Computed values

pristine monoclinic HfO2(001), surface Hf atom (bonded to 6 O, and to O of the adsorbate; 1.0 Å below the adsorbate-free surface's top heavy atom) beside reacted Si(OEt)4 (split into C6H15O3Si (on Hf and O) and C2H5O (on Hf)), at a coverage of 0.95/nm² | r2SCAN ΔSCF on r2SCAN+rVV10 geometries (remark: its lab check passed, but had no case like this; the surface is metastable, as it has a lower form; other products may be lower; less sure for a transition metal in a compound) | ΔE_B(Hf 4f7/2) relative to the substrate line: -0.16 eV | initial-state contribution to the Hf 4f7/2 core-level shift relative to the substrate peak: -0.27 eV | relaxation contribution to the Hf 4f7/2 chemical shift with respect to the substrate peak: 0.11 eV